With HSE06, we obtain for a C_{i}^{0} center in La5Pb3Se [P6_3/mcm, #193] (36-atom simulation cell) a density of electronic states g(E) within roughly 0.4 eV on either side of the Fermi level of 0.416 states/eV per atom.
Calculations on an Al_{Ge} center (9-fold site) in Ge4Pd2Sc3 [C2/m, #12] (1-in-12 replacement) with HSE06 yield a density of electronic states g(E) within roughly 0.4 eV on either side of the Fermi level of 0.328 states/eV per atom.
Calculations on a neutral Nb-on-Ga antisite in Nb6AlGa [Pm-3] (32-atom cell) with PBEsol yield a density of electronic states g(E) within roughly 0.4 eV on either side of the Fermi level of 1.124 states/eV per atom.
Calculations on Ba2Pt3Ga [Pmm2] with OFR2 yield a density of electronic states g(E) within roughly 0.4 eV on either side of the Fermi level of 0.511 states/eV per atom.
With r2SCAN, we obtain for an As_{Se} center (site 1 of 4) in HfSeTe [P3m1, #156] (1-in-16 replacement) a density of electronic states g(E) within roughly 0.4 eV on either side of the Fermi level of 0.175 states/eV per atom.
Calculations on a neutral Ge vacancy in La8Ge3AsTe4 [R-3m] (32-atom cell) with PBEsol yield a density of electronic states g(E) within roughly 0.4 eV on either side of the Fermi level of 0.437 states/eV per atom.
With rVV10, we obtain for CoFe4IrSi2 [P-4m2, #115] a density of electronic states g(E) within roughly 0.4 eV on either side of the Fermi level of 0.621 states/eV per atom, a spin polarization P close to the Fermi level of -14.03 % and a maximum atom-resolved spin moment of 2.659 Bohr magnetons.
With LDA, we obtain for HfPbPt2 [P4/mmm, #123] a density of electronic states g(E) within roughly 0.4 eV on either side of the Fermi level of 0.668 states/eV per atom.
Calculations on a Ga_{Y}^{0} center (6-fold site) in GaN3Y4 [P6_3/mmc, #194] (48-atom simulation cell) with r2SCAN yield a density of electronic states g(E) within roughly 0.4 eV on either side of the Fermi level of 0.246 states/eV per atom.
With HSE06, we obtain for Al2Cu4TiZn [P4/mmm, #123] a density of electronic states g(E) within roughly 0.4 eV on either side of the Fermi level of 0.306 states/eV per atom.
With vdW-DF2, we obtain for ordered SrMg0.25Zn0.75 [Pmm2, #25] a density of electronic states g(E) within roughly 0.4 eV on either side of the Fermi level of 0.909 states/eV per atom.
Calculations on AlIn2 [Fddd, #70] with vdW-DF (remark: doubtful) yield a density of electronic states g(E) within roughly 0.4 eV on either side of the Fermi level of 0.400 states/eV per atom.
Calculations on a Ti_{Zr} center (13-fold site) in Bi2RuZr6 [P31m, #157] (1-in-18 replacement) with r²SCAN+SOC yield a density of electronic states g(E) within roughly 0.4 eV on either side of the Fermi level of 0.876 states/eV per atom.
With PBEsol, we obtain for a Cu_{Fe} center in Fe3VZr2 [R-3m, #166] (1-in-12 replacement) a density of electronic states g(E) within roughly 0.4 eV on either side of the Fermi level of 1.015 states/eV per atom, a spin polarization P close to the Fermi level of -14.13 %, a total spin magnetic moment of the cell of 4.436 Bohr magnetons and a maximum atom-resolved spin moment of 0.876 Bohr magnetons.
With r2SCAN, we obtain for a V_{Mg}^{0} center (site 5 of 5) in InMg12Sn3 [P4/mmm, #123] (32-atom simulation cell) (remark: doubtful) a density of electronic states g(E) within roughly 0.4 eV on either side of the Fermi level of 0.335 states/eV per atom.
With LDA, we obtain for a Cu_{Pt} center (site 2 of 3) in AlPt4Sr2Zn3 [P-4m2, #115] (25% Cu doping) a density of electronic states g(E) within roughly 0.4 eV on either side of the Fermi level of 0.410 states/eV per atom.